Calculated properties

PBEsol run on monoclinic ZrO2 [P21/c], Hf on Zr's site next to a vacancy of Zr, in the lowest form on its migration path (remark: a rival form or path lies close; not checked against measurements) finished: relaxation volume (charge -4, Fermi level at the valence band top) = 11.6 Å³, relaxation volume (charge -4, Fermi level at the conduction band bottom) = 7.8 Å³
PBEsol run on NiSi [Pnma], MnP-type structure, axes b < a < c, in biaxial tension in (001), equal strains in the plane, free along its normal (remark: not well converged with the k-mesh, so an early peak may not be real) finished: mean in-plane true stress (at 0.8% biaxial strain) = 2.44 GPa, mean in-plane true stress (at 2% biaxial strain) = 5.58 GPa, mean in-plane true stress (at 4% biaxial strain) = 9.53 GPa, mean in-plane true stress (at 6% biaxial strain) = 11.4 GPa, mean in-plane true stress (at 8% biaxial strain) = 13.7 GPa, mean in-plane true stress (at 9% biaxial strain) = 14.0 GPa
rev-vdW-DF2 run on 1,3-dimethylimidazol-2-ylidene adsorbed on TiN(111), with a full layer of O in the places of the next N, coverage 1.08 per nm², intact (remark: not checked against measurements; an idealized termination; a bond of the surface opens) finished: adsorption energy (negative if bound) = -1.70 eV
r²SCAN run on Ge (Fd-3m) with P on 3.12% of the Ge sites (1.4×10²¹ cm⁻³), periodic array of neutral dopants, at the undoped r2SCAN lattice, conduction band edge taken at L (remark: not checked against measurements) finished: change from spin-orbit coupling in the Fermi level's depth in the band (undoped host with as many electrons in rigid bands) = 0.000 eV
RPBE on rescaled rev-vdW-DF2 geometries run on Br in place of one Co atom 1.9 Å below the ferromagnetic Co(0001) surface (remark: the same calculation in rev-vdW-DF2 missed its lab check on pure metals) finished: substitution energy (Br taken from gaseous HBr minus ½ H2, Co returned to ferromagnetic solid Co) = 3.90 eV, segregation energy (from the like site 4.0 Å deep, negative if this site is favored) = 0.25 eV
r2SCAN+rVV10 run on BCl3 adsorbed on freestanding graphene, coverage 0.77 per nm², intact finished: net Bader charge on the adsorbate = -0.01 e, work function change on adsorption = 0.05 eV
r2SCAN+rVV10//rev-vdW-DF2 run on C2H2* on Hf/N-terminated HfN(100) (remark: the same calculation in rev-vdW-DF2 missed its lab check on binding energies; the program warned about an electronic state) finished: harmonic free energy of adsorption at 10 Pa (200 °C) = -1.08 eV, harmonic free energy of adsorption at 10 Pa (300 °C) = -0.84 eV, harmonic free energy of adsorption at 10 Pa (400 °C) = -0.59 eV
LC-ωPBE-D3(BJ)/SMD//B3LYP-D4 run on Mo(O)2(OH)(OMo(O)2(OH)) → S(O)2(OH)(OMo(O)2(OH)) step in water (consuming H2SO4 and releasing Mo(O)2(OH)2), undissociated molecules at 1 mol/L in pure water, no explicit solvent (remark: checked against only a few measurements) finished: Gibbs energy of reaction at 25 °C = 17.7 kJ/mol
HSE06 on r2SCAN+rVV10 geometries run on an antiparallel bilayer of MgCl2 on H-MoTe2 in AbA CbA stacking, sites lettered from the bottom, anions in capitals, strained to a common lattice (remark: not checked against measurements) finished: calculated band gap = 1.44 eV
ωB97M-V/SMD//B3LYP-D4 with 12 explicit outer waters run on aqueous [Cu(C2H2N3)(H2O)2], trigonal planar, singlet, ligand bound by 1 ring N; ligand, in any protonation state: 1,2,3-triazole finished: total intrinsic atomic orbital charge on the outer waters = -0.03 e
transition-state theory on RPBE//r2SCAN+rVV10 run on otherwise clean Si(001)-2×1 with one P atom in the nearest top site of the same kind that isn't bonded to the site, reaction SiH3* → SiH2* + H* (decomposition of an adsorbed fragment; the group's H moves to a surface Si atom that is three or more bonds from its site, and its Si atom bonds to a surface Si atom that is two bonds from its site) at the two atoms of one dimer (Si-SiH3 and Si-H), 2.36 nm² cell (remark: r2SCAN+rVV10 missed its lab check on barriers; a bare dimer is flat rather than buckled in some state) finished: log10 of the rate constant of crossing the barrier in s⁻¹ (400 °C) = 2.9, log10 of the rate constant of crossing the barrier in s⁻¹ (600 °C) = 5.1, log10 of the rate constant of crossing the barrier in s⁻¹ (800 °C) = 6.5, log10 of the rate constant of crossing the barrier in s⁻¹ (1000 °C) = 7.5
optB88-vdW//rev-vdW-DF2 run on reaction MoCp(CO)2(NO)* + O* → Mo(cyclo[CCHCHCHCH])(CO)2(NO)* + OH* on Mo(321) (remark: this method puts whole depositions too far uphill) finished: reaction energy (each species adsorbed separately) = 0.39 eV
rev-vdW-DF2 on r2SCAN+rVV10 geometries run on one Br atom on free-standing monolayer h-BN with a divacancy (remark: r2SCAN+rVV10 missed the one such barrier measured; bonds of the sheet break open; partly strain, at r2SCAN+rVV10's lattice constant) finished: energy relative to the free atom (at the transition state for passing through) = -2.56 eV, energy relative to ½ Br2 (at the transition state for passing through) = -1.32 eV, energy relative to an adatom on the pristine sheet (at the transition state for passing through) = -1.97 eV
transition-state theory on r2SCAN+rVV10 run on bare Pt(111), acetic acid adsorbed, 1.07 nm² cell (remark: its electronic state is in doubt) finished: Arrhenius activation energy of molecular desorption (250 °C) = 0.80 eV, log10 of the prefactor of molecular desorption in s⁻¹ (250 °C) = 16.5, log10 of the rate constant of molecular desorption in s⁻¹ (150 °C) = 6.9, log10 of the rate constant of molecular desorption in s⁻¹ (250 °C) = 8.8, log10 of the rate constant of molecular desorption in s⁻¹ (350 °C) = 10.0, log10 of the rate constant of molecular desorption in s⁻¹ (450 °C) = 10.9
rev-vdW-DF2 run on Ti(CH3)2Cp2 adsorbed on Si-terminated TiSi(210) (axes b < c < a) finished: zero-point energy change on adsorption = 0.01 eV, net Bader charge on the adsorbate = -0.07 e, work function change on adsorption (one adsorbate per 1.95 nm²) = -0.86 eV, highest harmonic wavenumber of the adsorbate = 3158 cm-1
r2SCAN+rVV10 with PBEsol's Born charges and ε∞ run on CaZrO3 (perovskite), (110) film at 0% biaxial strain, space group P-1, pseudocubic axes a ≤ b, single domain at 0 K and fixed strain (remark: not checked against measurements) finished: lowest principal static permittivity = 28.5, middle principal static permittivity = 30.5, highest principal static permittivity = 56.6
PBE0-D3(BJ)//ωB97X-D3(BJ) run on the gas-phase dissociative ionization e⁻ + Ta(O)H(OiPr)2 → TaO(OiPr)2⁺ + H + 2 e⁻ (remark: not checked against measurements) finished: thermochemical threshold energy at 0 K = 10.33 eV
transition-state theory on ωB97M-V//r2SCAN+rVV10 run on amorphous Al2O3 with 7.2 OH per nm², reaction O-H* + Hf(NMe2)4 → O-Hf(NMe2)3* + HNMe2 (Hf(NMe2)4 = tetrakis(dimethylamido)hafnium) at a full inhibitor layer of acetic acid (bound by AcOH + OH* → C2H3O2* + H2O; 5.4 per nm²), 1.11 nm² cell, gas at 10 Pa (remark: not checked against measurements; a surface atom is drawn up, over an unknown barrier; one patch of a glass that a learned potential made; the reference layer relaxed to a lower form; the slab has a lower form; with estimated vibrations) finished: log10 of the reverse rate constant in s⁻¹ (250 °C) = 4.4
ωB97M-V//ωB97X-D3(BJ) run on gas-phase dissociation Ru(CO)3(py)⁺ → Ru(CO)2(py)⁺ + CO, py: pyridine (remark: not checked against measurements; far from the other functionals) finished: dissociation energy at 0 K = 1.44 eV
CCSD(T)//PBE0-D3(BJ) run on gas-phase reaction Al(N(CH3)2)Cl2 → AlHCl2 + CH3NCH2 (remark: the same calculation in ωB97M-V missed its lab check on main-group barriers; the saddle lies below the separated products) finished: activation enthalpy at 298 K (one step) = 167.5 kJ/mol
rev-vdW-DF2 run on pseudomorphic Os on monolayer h-BN (remark: the same calculation in r2SCAN+rVV10 missed its lab check on wetting) finished: energy per atom to add monolayer 1 from the unstrained bulk metal (negative if it wets) = 2.52 eV, energy per atom to add monolayer 2 from the unstrained bulk metal = 0.51 eV, energy per atom to add monolayer 3 from the unstrained bulk metal = 0.92 eV, change in surface energy from the first monolayer, against the bulk metal = 7.40 J/m², binding energy per atom of the first monolayer against free atoms (positive if bound) = 6.20 eV
rev-vdW-DF2 with HSE06 band edges run on zinc-blende GaAs [F-43m], Te on As's site, with the pure elements as reservoirs (remark: not checked against measurements) finished: formation energy with Fermi level in mid gap = 0.56 eV, most stable charge with Fermi level in mid gap = 1 e
r2SCAN (VASP) run on Si [#227], antimony at a substitutional silicon site at the extrinsic stacking fault on the (111) plane, charge 0, with its carrier, as in a heavily doped crystal, relative to its site in the bulk (remark: not checked against measurements) finished: site energy (1.2 Å from the fault's middle, in cubic stacking) = 0.003 eV, site energy (2.0 Å from the fault's middle, in hexagonal stacking) = -0.034 eV, site energy (4.3 Å from the fault's middle, in hexagonal stacking) = -0.038 eV, site energy (5.1 Å from the fault's middle, in cubic stacking) = -0.013 eV, site energy (13.8 Å from the fault's middle, in cubic stacking) = 0.000 eV
RPBE//rev-vdW-DF2 run on elementary step Al(C2H5)2F* + * → Al(C2H5)2* + F* on Al3Ta(110) with Al termination (remark: this method puts whole depositions too far uphill) finished: reaction energy (each species adsorbed separately) = 0.49 eV